| compound | space group | case | method | remark | formation energy [eV] |
|---|---|---|---|---|---|
| CaInN | P4/nmm | neutral N vacancy, 24-atom cell, from the pure elements | mBEEF | doubtful: it includes the strain energy of another functional's geometry | 0.5 |
| PdHf2 | Fd-3m | neutral Pd monovacancy, 24-atom cell, Pd-rich growth conditions | PET-MAD-S 1.6 (machine-learned potential) | - | 2.9 |
| cadmium oxide | I4/m | neutral Cd monovacancy, 24-atom cell, Cd-rich growth conditions | LAK | doubtful: it includes the strain energy of another functional's geometry | 5.3 |
| Ir2Lu2O7 | Fd-3m | neutral O monovacancy (next to 2 Ir), supercell size: 44 atoms, reference: pure elements | HSE | doubtful: it includes the strain energy of another functional's geometry | 3.1 |
| AlGaAsSb | P3m1 | neutral Ga-on-Sb antisite defect (next to 4 Ga), supercell size: 36 atoms, reference: pure elements | PET-OMat-S (machine-learned potential) | - | 0.9 |
| Pt2GeSi | Pmc21 | neutral Pt vacancy (site 3 of 4), 32-atom cell, from the pure elements | HSE | doubtful: it includes the strain energy of another functional's geometry | 2.1 |
| CoMnP6 | C2/m | neutral P-on-Co antisite defect, supercell size: 32 atoms, reference: pure elements | HSE | doubtful: it includes the strain energy of another functional's geometry | 2.8 |
| Ba9Ge4O | C2/m | neutral Ge monovacancy, supercell size: 28 atoms, reference: pure elements | SevenNet-0 (machine-learned potential) | - | 1.4 |